Computed values

When a (0001) slab of hcp Co (9.9 Å thick) is calculated with DFT-PBEsol, the surface energy σ is 2.54 J/m². In experiments on Co (β (HCP), P63/mmc), the mean surface energy is 2.1 J/m².

When a (001) slab of Al5Se8 [F-43m, no. 216] (15.6 Å thick) is calculated with HISS (remark: doubtful: it includes the strain energy of another functional's geometry), the surface energy σ is 0.04 J/m².

When the (11-20) surface of LiBa2CuP2 [P-6m2] (6.4 Å film) is calculated with DFT (LDA) (remark: doubtful: it includes the strain energy of another functional's geometry), the surface energy σ is 0.85 J/m².

When the (100) surface of Co2Ni3Al2 [C2/m] (3.7 Å film) is calculated with MEAM (force field), the surface energy σ is 1.98 J/m².